HSE06@PBE predicts that GeBi$_{2}$Sb$_{2}$Te$_{7}$ (No. 156) ((0001) plane strained biaxially by +1.5%) (remark: doubtful: the step to a band edge, which was taken from another method's bands, may not hold here) has a calculated smallest direct gap of 0.367 eV.